{"compound": "pristine (010) facet of Pnma NiSi (smallest lattice constant b)", "system": "Ni atom (bonded to 4 C, and to Si and 2 Ni of the surface) of intact adsorbed Ni(CO)4, coverage = 0.89/nm2", "method": "r²SCAN+rVV10", "remark": "the thin slab distorts; the surface is metastable, as it has a lower form; partly dissociated, with a bond stretched by over 18%; at best metastable, as a reacted form is lower", "minimum Ni–C bond length [angstrom]": 1.77, "max. Ni-C bond distance [angstrom]": 2.13, "adsorbate–substrate bond distance d(Ni–Si) [angstrom]": 2.43, "shortest bond length Ni-Ni (to the surface) [Å]": 2.44, "longest bond length Ni-Ni (to the surface) [Å]": 2.52, "height above the topmost non-hydrogen atom of the adsorbate-free surface [angstrom]": 2.2}
{"compound": "β-Si3N4(0001) (NH2: 6.0 nm⁻², NH: 6.0 nm⁻²)", "system": "band of the wag of CH2 bonded to two C (one mode per cell) at the reacting site after the step N-H* + Si(nPr)(OMe)3 → N-Si(nPr)(OMe)2* + MeOH, computational cell 1.5 nm² in area", "method": "r²SCAN+rVV10", "remark": "the product may have lower forms", "relative weight of the specified vibration in the band [%]": 67}
{"compound": "TaN", "space_group": "P-6m2", "system": "free-standing 2.94 nm thick (11-20) film, 20 atomic layers", "method": "RPBE on rescaled r²SCAN geometries", "remark": "this method missed its lab check on elements' work functions", "Φ [eV]": 4.15}
{"compound": "amorphous mixed oxide of indium, gallium and zinc in the atomic proportions 3:1:1", "system": "In atom (bonded to 6 O at 2.15 to 2.27 Å), undefected host, quenched structure no. 5", "method": "HSE06 on r²SCAN geometries", "remark": "such values missed their lab check, which had only other elements; a learned potential made the glass", "¹¹⁵In C_Q [MHz]": 214}
{"compound": "mixed H/F-terminated Ge(100)-(2×1), made from the one-H-per-dimer-atom surface by replacing 0.8 H per nm² with F", "system": "periodic surface cell, 1.28 nm² in area", "method": "RPBE//r²SCAN+rVV10", "remark": "r2SCAN+rVV10 missed its lab check on level shifts", "vacuum level offset between the modified and unmodified surfaces (modified minus unmodified), referenced to the bulk-like region of the slab [eV]": 0.28}
{"compound": "polar tetragonal (P4mm) PbTiO3(001) slab between the (001) faces of two short-circuited iron electrodes", "system": "thickness 17 cation planes, TiO2 on both faces, bcc Fe strained to fit the film, abrupt monodomain, plane 1 at the interface the polarization points away from", "method": "r²SCAN+rVV10", "remark": "not checked against measurements", "DOS at the Fermi level in cation layer 7 [per eV per cation]": 0.032, "DOS at the Fermi level in cation layer 8 [per eV per cation]": 0.00085, "DOS at the Fermi level in cation layer 9 [per eV per cation]": 0.085, "DOS at the Fermi level in cation layer 10 [per eV per cation]": 0.0018, "DOS at the Fermi level in cation layer 11 [per eV per cation]": 0.18, "DOS at the Fermi level in cation layer 12 [per eV per cation]": 0.0032}
{"compound": "amorphous In-Ga-Zn oxide (In:Ga:Zn = 2:1:2)", "system": "Zn atom (bonded to 4 O; 2.82 Å from the defect) at interstitial H (charge -1; as H on metal; nearest metals In at 1.8 Å, Zn at 1.9 Å, Ga at 2.7 Å, Zn at 2.8 Å and In at 3.6 Å)", "method": "HSE06 on r²SCAN geometries", "remark": "such values missed their lab check; a learned potential made the glass; usually not the lowest form at this charge; includes a lasting rearrangement of the glass; the sign means little, as η is near 1", "⁶⁷Zn C_Q [MHz]": 22.2}
{"compound": "a single Cu adatom at a B step (with a triangular microfacet) of Zn(0001)", "method": "transition-state theory on r²SCAN+rVV10", "remark": "this method missed its lab check on barriers; the prefactor is assumed, and may be tenfold off; only a scale, as the barrier is under 3 kT", "Γex per path for step descent at 25 °C [s⁻¹]": 9.1e+11, "Γex per path for step descent at 100 °C [s⁻¹]": 1.1e+12, "Γex per path for step descent at 250 °C [s⁻¹]": 1.4e+12, "Γex per path for step descent at 400 °C [s⁻¹]": 1.6e+12}
{"compound": "polar orthorhombic (Pca21) HfO2 with Er on 6.25% of the cation sites and compensating vacancies on 1.56% of the O sites", "system": "(001) film at 0% biaxial strain, one quasi-random Hf30Er2O63 cell, uniform polarization reversal with the polar and spacer layers swapping roles", "method": "r²SCAN+rVV10", "remark": "not checked against measurements", "polarization switching barrier [meV per formula unit]": 66.8, "ΔE between final and initial polarization states, E_final − E_initial, with dopants kept on their original sites [meV per formula unit]": 15.7, "Ps along c (ΔP/2) [μC/cm2]": 49.9}
{"compound": "solid Fe(tmeda)(C6H14N3)2 (C6H14N3 has SMILES CC[N-]N=NC(C)(C)C)", "system": "molecular crystal, space group Pna21, 4 formula units per primitive cell, an ordered model of a disordered crystal", "method": "rev-vdW-DF2", "density [g/cc]": 1.177, "minimum lattice parameter, min(a, b, c) [angstrom]": 8.877, "median(a, b, c) [angstrom]": 15.814, "longest cell axis length [angstrom]": 17.230}
{"compound": "hexagonal Ru", "space_group": "P6_3/mmc", "system": "(0001) cleavage with Te replacing Ru atoms at the fracture plane, 3.95 Te atoms/nm² (1 per 4 primitive surface cells), charge-neutral supercell, cleaved between atomic layers 2.13 Å apart", "method": "PBEsol on rescaled r²SCAN geometries", "remark": "not checked against measurements", "change in rigid work of separation per Te atom relative to the pure crystal [eV]": -2.50, "σ_max of the rigid traction–separation curve (estimated at the r²SCAN peak position) [GPa]": 32.4, "estimated change in peak cohesive stress (σ_max − σ_max,pure)/σ_max,pure at the r2SCAN peak-traction opening [%]": -23.0}
{"compound": "5-atom tungsten nucleus on the clean IrO2(110) surface", "system": "without surface reaction", "method": "DFT (PBEsol)", "remark": "the same calculation in r2SCAN+rVV10 missed its lab check; rests on an intact structure that is metastable against reacting with the surface; the thin slab distorts", "energy of the non-flat (heaped or upright) geometry referenced to the flat-lying geometry [eV]": -0.78}
{"compound": "monoclinic HfO2", "system": "V_O–Ca_Hf pair, charge +1, spin 1/2, on the O site with 3 Hf at a mean 2.08 Å, about C1 symmetry, nucleus: O with 3 Hf at 2.02 to 2.15 Å, 2.93 Å from the atom with the most spin", "method": "HSE06 hybrid DFT", "remark": "this charge is never the stable one", "¹⁷O principal hyperfine coupling constant (smallest in magnitude) [MHz]": 0.51, "intermediate-magnitude principal value of the ¹⁷O hyperfine tensor [MHz]": 0.86, "¹⁷O HFC principal value Aii (greatest in magnitude) [MHz]": -11.9, "core correction A1c to the ¹⁷O Fermi-contact hyperfine coupling [MHz]": 3.44}
{"compound": "clean Al(110) surface after addition of 6.7 O/nm²", "system": "recoil ejection of O from the surface, outermost O atom with 2 O-Al bonds to the surface, recoil along the outward surface normal, 0.90 nm² cell, 0 K", "method": "r²SCAN molecular dynamics", "remark": "this method missed its lab check on differences between elements' cohesive energies; from the kinematics of one elastic head-on hit from behind, so not a sputtering threshold", "minimum incident He ion energy to reach the recoil threshold [eV]": 16.1, "minimum incident Ne ion energy to reach the recoil threshold [eV]": 10.4, "minimum incident Ar ion energy to reach the recoil threshold [eV]": 12.6, "minimum incident Kr ion energy to reach the recoil threshold [eV]": 19.1, "minimum incident Xe ion energy to reach the recoil threshold [eV]": 26.6, "knock-on threshold (incident electron energy) [keV]": 70.2}
{"compound": "hexagonal La2O3", "space_group": "P-3m1", "system": "Zr_La–Y_La pair, net charge +1, at the O lattice position having 4 La atoms 2.37 to 2.45 Å away", "method": "r2SCAN meta-GGA", "remark": "such values missed their lab check", "initial-state ΔBE(O 1s) vs. defect-free crystal (single atom at r = 1.3 Å from defect center) [eV]": 0.27, "initial-state O 1s core-level binding-energy shift relative to the perfect crystal, averaged over 2 atoms 2.2 Å from the defect center [eV]": 0.27, "initial-state O 1s core-level binding-energy shift relative to the perfect crystal, averaged over 2 atoms 2.6 Å from the defect center [eV]": 0.39, "initial-state ΔBE(O 1s) vs. defect-free crystal (single atom at r = 2.9 Å from defect center) [eV]": -0.19, "initial-state ΔBE(O 1s) vs. defect-free crystal (single atom at r = 3.1 Å from defect center) [eV]": 0.36, "initial-state ΔBE(O 1s) vs. defect-free crystal (single atom at r = 4.5 Å from defect center) [eV]": -0.12}
{"compound": "the reaction AlCl3* → AlCl2* + Cl* on Al-terminated RuAl(100) precovered with 2.5 acac per nm²", "system": "1.61 nm² cell, acac: acetylacetonate", "method": "optB88-vdW//rev-vdW-DF2", "remark": "the same calculation in rev-vdW-DF2 missed its lab check on clean surfaces' barriers; the saddle has no imaginary mode on a rigid slab", "activation energy (Ea) relative to the adsorbed reactant state [eV]": 0.79}
{"compound": "ZrSi2", "space_group": "Cmcm", "system": "In migration by the vacancy mechanism, on Si's site, paired with a vacancy of Si, axes c < a < b", "method": "optB86b-vdW on r²SCAN geometries", "remark": "not checked against measurements", "vacancy–solute binding energy, positive for attraction [eV]": -0.07}
{"compound": "corundum (Al2O3)", "system": "As_O center, N↑ − N↓ equivalent to 0 μB at q = +1 and 1 μB at q = 0", "method": "HSE06 hybrid DFT", "remark": "a lower electronic state was found; such values missed their lab check", "E(q = +1, Req of q = 0) − E(q = +1, Req of q = +1) [eV]": 1.65, "E(q = 0, Req of q = +1) − E(q = 0, Req of q = 0) [eV]": 2.52}
{"compound": "Pca2_1 ZrO2 (011) slab in vacuum (8 cation layers)", "system": "polar axis [001], (1×2) surface cell of 76 Å² with 1 × (OH⁻ adsorbed on the P+ surface, H⁺ on the P− surface)", "method": "PBEsol on r²SCAN+rVV10 geometries", "remark": "not checked against measurements; includes the effect of the field from its faces' net charge; the bare film is only metastable", "ΔE per surface charge pair added by H2O uptake, vs. the bare slab (negative if favorable) [eV]": -2.989}
{"compound": "CH3CHNCH3 adsorbed on the (100) facet of NiAl with Al as the terminating layer", "method": "optB88-vdW//rev-vdW-DF2", "remark": "the same calculation in rev-vdW-DF2 missed its lab check", "ΔE_ads (negative for stable adsorption) [eV]": -2.55, "formation energy taking CH4(g), NH3(g) and H2(g) as reference states [eV]": 0.86}
{"compound": "polar o-HfO2 with 6.25% of the cations replaced by Ba and 3.12% of the O sites left vacant as compensation", "system": "on a (111) polar-phase template at -2% epitaxial strain, in its own energetically favored orientation, one Hf30Ba2O62 quasirandom configuration", "method": "r²SCAN+rVV10", "remark": "not checked against measurements", "shortest axis of the pseudocubic unit cell [angstrom]": 4.972, "intermediate pseudocubic lattice parameter [angstrom]": 5.066, "largest pseudocubic lattice parameter [angstrom]": 5.239}
{"compound": "amorphous mixed oxide of indium, gallium and zinc in the atomic proportions 5:1:3", "system": "Zn atom (bonded to 5 O; 3.33 Å from the defect) at an O vacancy holding one H (charge +1; as H on metal; the missing O was bonded to 2 In and 2 Zn; nearest metals Zn at 1.8 Å, In at 2.2 Å, In at 2.2 Å, Zn at 2.9 Å and Zn at 3.5 Å)", "method": "LAK on r²SCAN geometries", "remark": "such values missed their lab check; a learned potential made the glass; the sign means little, as η is near 1", "⁶⁷Zn C_Q [MHz]": 11.1}
{"compound": "GaAs", "system": "V_Ga–Sn_Ga pair, ground-state configuration in each charge state", "method": "HSE06 hybrid DFT", "relaxation volume of the defect with charge 0 [Å³]": -1.8, "(dE_f/dε_∥)_min over orientations, (001) biaxial strain, tension positive, q = 0 [meV/%]": -19, "max. slope of formation energy vs. (001) biaxial tensile strain across orientational variants of the defect, charge 0 [meV/%]": 30, "rate of change of the formation energy with uniaxial-stress tensile strain along [110], q = 0, lowest value over orientations [meV/%]": -30, "highest slope of formation energy vs. tensile strain among defect orientations, uniaxial stress along [110], charge 0 [meV/%]": 23}
{"compound": "gas-phase ligand exchange NbCp(CO)4 + Al(CH3)3 → Nb(CH3)(CO)4 + Al(CH3)2Cp", "method": "r²SCAN-D4//ωB97X-D3(BJ)", "remark": "not checked against measurements; the saddle lies below the separated products; part of the path wasn't followed, so the barrier may be higher", "activation enthalpy ΔH‡ at 298 K relative to separated reactants (singlet pathway) [kJ mol⁻¹]": 145.6}
{"compound": "cubic AlSb", "space_group": "F-43m", "system": "S_Sb substitutional defect at a 30° Shockley partial with Sb core, Burgers vector 1/6⟨112⟩, line along ⟨110⟩, glide plane (111), core structure: glide set, with its core atoms paired along the line, one defect per 17.5 Å of line", "method": "r2SCAN meta-GGA", "remark": "this method missed its lab check in Si; includes the potential of a charged line, which depends on the cell", "Eb to the dislocation (Eb > 0 attractive), EF at midgap, q_core = -1, q_bulk = +1 [eV]": 1.66, "binding energy to the dislocation in charge state +1 (positive = attractive) [eV]": 0.27, "binding energy to the dislocation in charge state -1 (positive = attractive) [eV]": 2.60}
{"compound": "AlN, layered hexagonal, buckling suppressed by constraint, cation-site dopants Ca (8.33%) and Zr (8.33%)", "system": "in-plane cell vectors of the wurtzite phase's (0001) plane scaled by -1% biaxial strain, one special quasi-random Al40Ca4Zr4N48 cell", "method": "r²SCAN+rVV10", "unit-cell volume per cation site [Å³]": 20.21, "c/a": 1.459, "mean in-plane stress (tensile positive) [GPa]": -32.8}
{"compound": "Nb(110) + 0.8 Br nm⁻² (terrace)", "system": "etch step *NbBr2 + *Br → NbBr3(g) (the Nb is an adatom, and takes Br from the terrace), periodic surface cell, 1.23 nm² in area", "method": "r²SCAN+rVV10", "Nb-Br separation at the saddle point (bond formed in the reaction) [angstrom]": 3.07, "minimum possible magnitude of the TS imaginary frequency [1/cm]": 53}
{"compound": "amorphous In-Ga oxide (In:Ga = 3:1)", "system": "O atom (bonded to 1 In and 2 Ga; 3.14 Å from the defect) at an O vacancy (charge +2; the missing O was bonded to 2 In and 1 Ga; nearest metals Ga at 2.0 Å, In at 2.5 Å, In at 3.0 Å, In at 3.2 Å and Ga at 3.4 Å)", "method": "r2SCAN meta-GGA", "remark": "not checked against measurements; a learned potential made the glass; includes a lasting rearrangement of the glass; without the cell's charged background, about 0.2 eV higher per unit of positive charge; with the core hole its sign may differ", "O 1s XPS binding energy shift (initial-state approximation) referenced to the mean of all O sites in the defect-free film [eV]": -0.15, "initial-state chemical shift of the O 1s XPS binding energy from the same atom's defect-free value [eV]": 0.00}
{"compound": "NiGa", "space_group": "Pm-3m", "system": "(110) surface, 16.3 Å slab, relaxed in the 1×1 cell, cut between atomic planes 2.03 Å apart, with Ni and Ga outermost on both sides, for the outermost Ga atom", "method": "r2SCAN meta-GGA", "z − z_bulk (z along the outward surface normal) [angstrom]": 0.15, "in-plane displacement from the bulk position [angstrom]": 0.00, "Bader charge [e]": 0.25, "nearest Ga–Ni separation [angstrom]": 2.505}
{"compound": "wurtzite Al0.67Sc0.33N(0001) film sandwiched between two Pt(111) electrodes under short-circuit boundary conditions", "system": "8 cation planes thick, ordered alloy with zigzag chains of the rarer cation, fcc Pt strained to fit the film, abrupt single-domain model, with Ti in place of the metal of the electrode's first plane at its top interface, polarized away from the top interface, planes counted from the interface that the polarization points away from", "method": "r²SCAN+rVV10", "remark": "not checked against measurements; an electrode reconstructed", "out-of-plane polar off-centering of cations relative to anions in cation plane 7 [angstrom]": 0.55, "out-of-plane polar off-centering of cations relative to anions in cation plane 8 [angstrom]": 0.60}
{"compound": "Zr2Al2O7 in the amorphous state", "system": "reaction Zr-O + HCl → Zr-Cl + H-O of one molecule with one Zr-O bond, for one 2.06 Å bond chosen for a low-energy transition state, attacked Zr bonded to 7 O, leaving O bonded to 1 Al and 2 Zr at 101° and 137° to that bond", "method": "PBE0-D3(BJ) on r²SCAN+rVV10 geometries", "remark": "a learned potential made the glass", "calculated supercell bandgap at the Γ point prior to insertion of the molecule [eV]": 5.81}
{"compound": "aqueous deprotonation with ligand loss [Sn(C3H3O4)(H2O)3]⁺ → [Sn(C3H2O4)(H2O)2] + H2O + H⁺", "system": "ligand, in any protonation state: malonate", "method": "PBE0-D3(BJ)/SMD//B3LYP-D4 with 12 explicit outer waters", "remark": "the same calculation in ωB97M-V/SMD missed its lab check; the method's mean absolute error on like measurements is 2.2 log units", "acid dissociation exponent at 25 °C": 1.9}